Computed values

MACE-MPA-0 (machine-learned potential) run on orthorhombic thallium lead oxide Tl2PbO3 (Cmcm) finished: lowest zone-center optical phonon frequency (negative if imaginary) = -47.15 cm-1
PET-OMat-S (machine-learned potential) run on monoclinic Na3Cr3GeO8 (P2/m) finished: lowest zone-center optical phonon frequency (negative if imaginary) = 143.2 cm-1
SevenNet-l3i5 (machine-learned potential) run on trigonal SnGe2S3 (P3m1) (remark: doubtful: it relaxed to a cell whose proportions differ from the given one's by over 8%) finished: lowest zone-center optical phonon frequency (negative if imaginary) = 42.78 cm-1
rVV10 run on trigonal barium bismuth telluride Ba2Bi2Te5 (P-3m1) finished: lowest zone-center optical phonon frequency (negative if imaginary) = -41.72 cm-1
PBEsol run on tetragonal intermetallic NaGa4 (I4/mmm) finished: lowest zone-center optical phonon frequency (negative if imaginary) = 56.95 cm-1
PBE+D3(BJ) run on trigonal thallium gallium disulfide (TlGaS2) (P3m1) finished: lowest zone-center optical phonon frequency (negative if imaginary) = 20.61 cm-1
PET-OMat-S (machine-learned potential) run on tetragonal intermetallic Mg2PdZn (P4/mmm), uniaxial strain ε = -3% along [110] finished: lowest zone-center optical phonon frequency (negative if imaginary) = 100.5 cm-1
GFN1-xTB (tight binding) run on rock-salt titanium nitride (Fm-3m), (001) biaxial strain, ε = +1.2% finished: lowest zone-center optical phonon frequency (negative if imaginary) = 252.8 cm-1
MACE-MPA-0+D3(BJ) (machine-learned potential) run on trigonal cadmium zinc telluride CdZnTe2 (P3m1) finished: lowest zone-center optical phonon frequency (negative if imaginary) = 30.38 cm-1
EAM (force field) run on L10 NiFe (P4/mmm), +0.5% biaxial strain in the (001) plane finished: lowest zone-center optical phonon frequency (negative if imaginary) = 381.9 cm-1
r²SCAN+D3(BJ) run on CuAu-ordered AlGaN2 (P-4m2), +1% biaxial strain in the (001) plane finished: lowest zone-center optical phonon frequency (negative if imaginary) = 266.9 cm-1
PBEsol run on wurtzite MgO (P63mc), on the lattice of ZnO finished: lowest zone-center optical phonon frequency (negative if imaginary) = 167.8 cm-1